Computed values

We ran DFT-PBE on C1 S2 Ti2 [I4/mmm, tetragonal] (remark: doubtful) and found that its electronic density of states near the Fermi level (within about 0.2 eV) is 0.237 states/eV per atom.
We ran DFT-PBE on Ni7 Pd1 Si4 [P-3m1, trigonal] (pressurized to 5 GPa) and found that its electronic density of states near the Fermi level (within about 0.4 eV) is 0.488 states/eV per atom.
We ran DFT (LDA) on WTiGe2Si2 [P4mm] and found that its electronic density of states near the Fermi level (within about 0.2 eV) is 0.344 states/eV per atom.
Experimentally, InTe (NaCl type, Fm-3m) has a = 6.154 Å (metastable, retained from high pressure, X-ray powder diffraction). Experimentally, InTe (tetragonal, I4/mcm) at ambient pressure has a density of 6.29 g/cm³. When InTe [Fm-3m] (at 3 GPa) is calculated with DFT-PBE, the cell length a is 6.154 Å, the crystallographic density D_x is 6.910 g/cc, the avg. NN distance r_NN is 3.077 Å, the minimum first-shell coordination distance d_min of Te is 3.077 Å, the longest Te bond length in the first coordination shell is 3.077 Å and the volume strain ε_V is -6.229 %.
When Y2Si2O7 [P21/m] is calculated with DFT-r2SCAN, the hole conductivity effective mass (directional harmonic mean) is 4.150 m_e.
We ran DFT-r2SCAN on Li2InPb [Fm-3m] and found that its V/N is 20.7 Å3/atom.
We ran SevenNet-l3i5 (machine-learned potential) on perovskite KNiF3 and found that its V/N is 13.5 Å3/atom.
When a sheet of Mo1 Te2 (strained +0.5% along both in-plane axes) is calculated with DFT-PBE (remark: without LO-TO splitting), the highest-frequency Γ mode without LO–TO splitting is 282 cm-1.
We ran rVV10 on Bi4 Ge1 Te7 [P-3m1, trigonal] (-1.5% uniaxial strain parallel to [1-100]) and found that its mean transverse strain ε_trans is 0.479 %.
When ordered SnS0.5Se1.5 [P3m1, trigonal] (-1% biaxial strain parallel to (0001)) is calculated with PBE+D3(BJ), the out-of-plane strain ε_⊥ for the (0001) orientation is 1.013 %.
When Ba2 O6 Sn1 Zr1 [P4/mmm, tetragonal] is calculated with DFT-PBE, the CBM effective mass is 0.39 m_e.
We ran DFT (LDA) on hexagonal WN [P-6m2, hexagonal] (ε_biax = +2% in the (0001) plane, all other strains zero) and found that its avg. NN distance r_NN is 2.194 Å, its minimum first-shell coordination distance d_min of N is 2.194 Å and its longest N bond length in the first coordination shell is 2.194 Å.
We ran PET-OMAD-S (machine-learned potential) on In4Ga2P5As [Pm] and found that its E_f is -0.25 eV atom⁻¹.
As measured, unstrained O2 Zr1 (tetragonal, P42/nmc) has a band gap of 5.8 eV. We ran B3LYP on O2 Zr1 [P42/nmc, tetragonal] (-3% biaxial strain parallel to (110)) and found that its computed band gap E_g is 5.83 eV.
When Ge2 Sc2 Te5 [P-3m1, trigonal] (-0.8% biaxial strain parallel to (0001)) is calculated with LDA (VWN), the computed band gap E_g is 0.56 eV.
When Al2 Ga1 N3 [P3m1, trigonal] is calculated with DFT-PBEsol, the V/N is 10.8 Å3/atom.